Simulation summary

Compound, Space group, System, Functional, Remark, Result
KCu4P3, R-3m, -, PET-OMat-S (machine-learned potential), -, G_VRH 26.64 GPa; aggregate Young's modulus Y (VRH) 70.00 GPa; C11 107.8 GPa; C12 62.38 GPa; C13 30.62 GPa; C33 105.7 GPa
SrCaNI, R-3m, -, PET-OMAD-S+D3(BJ) (machine-learned potential), without LO-TO splitting, highest Γ-point phonon frequency 471 1/cm
Ra4S3O, C2/m, -, r2SCAN meta-GGA, -, average volume per atom 32 Å^3/atom
BaPt2Ni, R-3m, -, PBEsol+DMFT, -, long-time d-shell moment in the paramagnet (maximum over sites) 0.281 μ_B; maximum equal-time d-shell moment 1.022 μ_B; m*/m_band 1.442
Co4Rh, I4/m, -, HSE06 hybrid DFT, -, average volume per atom 12 Å^3/atom
KCuAl2Se4, I-4, -, DFT (PBEsol), -, electron effective mass 0.15 m₀
POFCl2, P21/c, at 4 GPa, HSE06+D3(BJ), without LO-TO splitting, highest Γ-point phonon frequency 1357 1/cm
ScGaAl2N4, Pmm2, -1% biaxial strain in the (001) plane, r2SCAN meta-GGA, without LO-TO splitting, highest Γ-point phonon frequency 721 1/cm
TiCo2Pt, P4/mmm, -, DFT (PBEsol), "doubtful: the run may have ended in a false, metastable or unconverged electronic or spin state", spin polarization P close to the Fermi level -38.23 %; largest local spin magnetic moment μ_spin 0.890 μ_B
CdSiS3, R-3, -, DD-RSH-CAM, -, computed E_g 2.5 eV
B2NP, P-4m2, "+3% biaxial strain in the (110) plane, other dimensions held", GW (G0W0 from r²SCAN), -, computed lowest direct band-gap energy E_dir 2.453 eV
cristobalite-type BAsO4, I-4, -1.2% biaxial strain in the (110) plane, DFT (PBEsol), -, energy difference ΔE with respect to the unstrained lattice 1.585 meV per atom; average in-plane stress (tensile positive) -1.474 GPa